Computed values

r2SCAN+rVV10 run on bare silicon (001) wafer surface, 2×1 reconstructed, reaction Si(SiH3)4(g) → Si(SiH3)3* + SiH3* (dissociative adsorption; the two halves go to facing atoms of two dimer rows) at whichever two nearby dimer atoms give the lowest path (bare Si and bare Si), in-plane supercell area 2.36 nm² (remark: other bonds change too; the saddle covers only part of the step; the saddle may be that of another motion) finished: Si-Si distance at the transition state (a bond that the reaction forms, shorter of two) = 4.08 Å, Si-Si distance at the transition state (a bond that the reaction forms, longer of two) = 4.53 Å, transition-state interatomic distance of the Si–Si bond broken in the reaction = 2.32 Å, lower bound on ν_imag at the transition state = 84 1/cm